Simulation summary

We ran strained cells' stresses (r2SCAN) on corundum-type Mg4Ta2O9 [P-3c1] (temperature: 300, bands: hse06, carriers: holes, doping: 19) and found that its longitudinal elastic modulus (AMSET input) is 283 GPa. We ran DFT-r2SCAN on half-Heusler ScAuSn [F-43m] (temperature: 300, carriers: electrons, doping: 19) and found that its longitudinal elastic modulus (AMSET input) is 169 GPa. When As4 Th3 [#220] (temperature: 600, bands: hse06, carriers: electrons, doping: 19) is calculated with strained cells' stresses (r2SCAN), the longitudinal elastic modulus (AMSET input) is 175 GPa. We ran strained cells' stresses (r2SCAN) on ordered GeSb0.5P1.5 [#62] (temperature: 300, bands: hse06, carriers: holes, doping: 19) and found that its longitudinal elastic modulus (AMSET input) is 43 GPa. When Au3 Ta1 Te4 [#215] (temperature: 300, bands: hse06, carriers: electrons, doping: 19) is calculated with strained cells' stresses (r2SCAN), the longitudinal elastic modulus (AMSET input) is 52 GPa. We ran strained cells' stresses (r2SCAN) on Ga2 P4 Zn1 [#4] (temperature: 300, bands: hse06, carriers: holes, doping: 19) and found that its longitudinal elastic modulus (AMSET input) is 144 GPa. We ran strained cells' stresses (r2SCAN+rVV10) on MoSeS [P-3m1] (temperature: 300, bands: hse06, carriers: holes, doping: 19) and found that its longitudinal elastic modulus (AMSET input) is 103 GPa. We ran strained cells' stresses (r2SCAN) on Li2 Mg1 S2 [#164] (temperature: 300, bands: hse06, carriers: holes, doping: 19) and found that its longitudinal elastic modulus (AMSET input) is 107 GPa. We ran strained cells' stresses (r2SCAN+rVV10) on r-BS [R-3m] (temperature: 300, carriers: holes, doping: 19) and found that its longitudinal elastic modulus (AMSET input) is 124 GPa. When 1T-tin(IV) sulfide (temperature: 600, carriers: electrons, doping: 20) is calculated with strained cells' stresses (r2SCAN+rVV10), the longitudinal elastic modulus (AMSET input) is 66 GPa. We ran strained cells' stresses (r2SCAN) on Cu1 Pd1 Rb1 Te5 [#11] (temperature: 300, bands: hse06, carriers: electrons, doping: 19) and found that its longitudinal elastic modulus (AMSET input) is 34 GPa. When Ge1 I2 La2 [#166] (temperature: 300, bands: hse06, carriers: holes, doping: 19) is calculated with strained cells' stresses (r2SCAN+rVV10), the longitudinal elastic modulus (AMSET input) is 43 GPa.